{"compound": "Ag3In9Sr", "space_group": "C2/m", "method": "DFT (r2SCAN)", "interband part of Im ε(ω) at a photon energy of 0.5 eV": 139, "interband part of Im ε(ω) at a photon energy of 0.75 eV": 93, "interband part of Im ε(ω) at a photon energy of 1 eV": 73, "interband part of Im ε(ω) at a photon energy of 1.25 eV": 49, "interband part of Im ε(ω) at a photon energy of 1.5 eV": 34, "interband part of Im ε(ω) at a photon energy of 2 eV": 23}
{"compound": "CaPd4As3", "space_group": "P4/mmm", "method": "DFT (r2SCAN)", "interband part of Im ε(ω) at a photon energy of 3 eV": 9.3, "interband part of Im ε(ω) at a photon energy of 5 eV": 5.6}
{"compound": "AgInZr2", "space_group": "I4/mmm", "method": "DFT (r2SCAN)", "interband part of Im ε(ω) at a photon energy of 3 eV": 13, "interband part of Im ε(ω) at a photon energy of 5 eV": 8.0}
{"compound": "MgPt2Si", "space_group": "Cmcm", "method": "DFT (r2SCAN)", "interband part of Im ε(ω) at a photon energy of 3 eV": 13, "interband part of Im ε(ω) at a photon energy of 5 eV": 7.6}